| crystal | symmetry | method | result |
|---|---|---|---|
| chalcopyrite magnesium germanium phosphide | - | r²SCAN with spin-orbit coupling | r²SCAN spin-splitting energy ΔE at the VBM 0.000 meV; coefficient of the k-linear term in the valence-band-edge spin splitting calculated with r2SCAN 0.02 eV Å; Rashba-like share of the spin pattern at the top of the valence band (r2SCAN meta-GGA) 0.00 %; CBM spin splitting (r2SCAN) 0.000 meV; r2SCAN k-linear spin-splitting coefficient at the CBM 0.05 eV Å |
| ClF2In | C222_1, #20 | r²SCAN with spin-orbit coupling | r²SCAN spin-splitting energy ΔE at the VBM 0.000 meV; coefficient of the k-linear term in the valence-band-edge spin splitting calculated with r2SCAN 0.02 eV Å; Rashba-like share of the spin pattern at the top of the valence band (r2SCAN meta-GGA) 0.00 %; CBM spin splitting (r2SCAN) 0.000 meV; r2SCAN k-linear spin-splitting coefficient at the CBM 0.01 eV Å |
| bismuth magnesium cadmium telluride (Bi$_{2}$Mg$_{16}$Cd$_{7}$Te$_{23}$) | P1 | r²SCAN with spin-orbit coupling | r²SCAN spin-splitting energy ΔE at the VBM 11 meV; coefficient of the k-linear term in the valence-band-edge spin splitting calculated with r2SCAN 0.13 eV Å; Rashba-like share of the spin pattern at the top of the valence band (r2SCAN meta-GGA) 42 %; r²SCAN VB-edge uniaxial spin fraction 95 %; overall single-axis fraction of the VBM spin texture (r2SCAN) 86 % |
| W$_{3}$Te$_{2}$Se$_{4}$ | P3m1 | r²SCAN with spin-orbit coupling | r²SCAN spin-splitting energy ΔE at the VBM 0.000 meV; coefficient of the k-linear term in the valence-band-edge spin splitting calculated with r2SCAN 0.01 eV Å; Rashba-like share of the spin pattern at the top of the valence band (r2SCAN meta-GGA) 0.00 %; CBM spin splitting (r2SCAN) 22 meV; r2SCAN VBM valley splitting 0.000 meV |
| Nb-Pt-Al compound NbPtAl | F$\bar{4}$3m | r²SCAN with spin-orbit coupling | r²SCAN spin-splitting energy ΔE at the VBM 5 meV; coefficient of the k-linear term in the valence-band-edge spin splitting calculated with r2SCAN 0.48 eV Å; Rashba-like share of the spin pattern at the top of the valence band (r2SCAN meta-GGA) 0.00 %; CBM spin splitting (r2SCAN) 7 meV; r2SCAN k-linear spin-splitting coefficient at the CBM 0.66 eV Å |
| cesium lithium copper telluride (Cs$_{8}$Li$_{5}$Cu$_{3}$Te$_{8}$) | P$\bar{4}$m2 | r²SCAN with spin-orbit coupling | r²SCAN spin-splitting energy ΔE at the VBM 0.000 meV; coefficient of the k-linear term in the valence-band-edge spin splitting calculated with r2SCAN 0.06 eV Å; Rashba-like share of the spin pattern at the top of the valence band (r2SCAN meta-GGA) 0.00 %; CBM spin splitting (r2SCAN) 0.000 meV; r2SCAN k-linear spin-splitting coefficient at the CBM 0.07 eV Å |
| stibnite-type BiSbSe$_{3}$ | - | r²SCAN with spin-orbit coupling | r²SCAN spin-splitting energy ΔE at the VBM 0.000 meV; coefficient of the k-linear term in the valence-band-edge spin splitting calculated with r2SCAN 0.00 eV Å; Rashba-like share of the spin pattern at the top of the valence band (r2SCAN meta-GGA) 0.00 %; CBM spin splitting (r2SCAN) 0.000 meV; r2SCAN k-linear spin-splitting coefficient at the CBM 0.00 eV Å |